Computed values

Compound; Symmetry; Case; Theory; Remark; Mean electron effective mass [m_e]
SiWO5; Pm; +1.5% biaxial strain in the (001) plane; rev-vdW-DF2; doubtful; 2.44
ordered W0.5Mo0.5Te2; -; two-dimensional crystal, uniaxial ε = +6% along the shortest lattice translation; PBE; -; 0.39
ordered Na0.5Li0.5TaO3; R3, rhombohedral; ε_biax = -1% in the (10-10) plane; PBE; doubtful; 0.91
ordered Ge0.5Si0.5O2; C2, monoclinic; ε_biax = +1.6% in the (001) plane; LDA; -; 0.55
SrPbHfTiO6; Pmm2, orthorhombic; under uniaxial strain of -1.2% in the [100] direction; PBEsol; doubtful; 0.86
InGa2AlSb4; R3m; -; r2SCAN+rVV10; doubtful: the gap is so narrow that the bands may be inverted; 0.02
MoSSe; Cm, monoclinic; ε_biax = +1% in the (100) plane; PBE+D3(BJ); -; 0.69
MoWS4; -; sheet, +3% uniaxial strain in its plane, at right angles to a shortest lattice vector; LAK; -; 0.38
ordered BiIn0.5Ga0.5O3; P-6m2, hexagonal; -; PBE; -; 0.39
Pb3SSeTe; I4mm; -; PBEsol; doubtful: the gap is so narrow that the bands may be inverted; 0.46
AgAlC2O6; R-3, rhombohedral; -; LDA; doubtful; 1.28
YSc2InN4; I4/mmm, tetragonal; under uniaxial strain of -1.6% in the [110] direction; PBE; -; 0.32
GaScAl2O6; R3, rhombohedral; -2.25% biaxial strain in (0001), no Poisson relaxation; LDA; -; 0.51
BiSbSe3; Cc, monoclinic; -; revPBE; -; 0.25
Zn5Se3Te2; Imm2; -1% uniaxial strain along [001]; r2SCAN; -; 0.12
germanium nitride (Ge3N4); P31c, trigonal; -; PBEsol; -; 0.26
KZnSb; P63mc; -; PBEsol; -; 0.04
Y2Ga2AlInN6; P1; -; r2SCAN; -; 0.36
3R-tungsten disulfide; -; under uniaxial strain of -1% in the [0001] direction; LDA; -; 0.50
Ba4HfSnO8; C2/m; -; WC; -; 0.46
Sc4YN5; R-3m, rhombohedral; -; r2SCAN; -; 0.23
Ag3AsO3; R3c, rhombohedral; ε_biax = -2% in the (0001) plane; AM05; -; 1.00
GeSc2SeTe3; Imm2; +4.5% biaxial strain in the (100) plane; AM05; -; 0.49
HfZr3O8; C222; +3% biaxial strain in the (100) plane, other dimensions held; PBE; -; 0.70